{"compound": "hexagonal AuGaO2", "space_group": "P63/mmc", "method": "HSE06", "calculated minimum direct band gap [eV]": 2.64, "calculated electronic band gap Eg with SOC included [eV]": 1.00}